Computed values

According to transition-state theory on optB88-vdW//r2SCAN+rVV10 (no better than guessing on published processes), the initial uptake of Hf(NO3)4 after the inhibitor acetylacetone (enol) (100 Pa; a layer with a one-molecule gap in each cell wherever it stays) on bare W(110) vs. amorphous Si3N4, NH2 and NH densities 4.3 and 4.3 nm⁻² (precursor partial pressure 10 Pa) (remark: r2SCAN+rVV10 missed its lab check on sticking probabilities; first steps on ideal surfaces, not a film's selectivity; one patch of a glass that a learned potential made; the slab has a lower form; this approach missed its lab check on selectivity; uptake on Si3N4 may be too high; uptake on W(110) may be too high) has a log10 of the uptake rate ratio of W(110) to Si3N4 at 150 °C of 0.0 and a log10 of the uptake rate ratio of W(110) to Si3N4 at 350 °C of 15.3.